{"formula": "monoclinic HAsTeO5", "sg": "P21/c", "xc": "r2SCAN + SOC", "SOC-induced valence-band spin splitting [meV]": 0.00, "valence-band spin-splitting coefficient α [eV Å]": 0.00, "spin splitting of the conduction band [meV]": 0.00, "k-linear conduction-band spin-splitting coefficient [eV Å]": 0.00}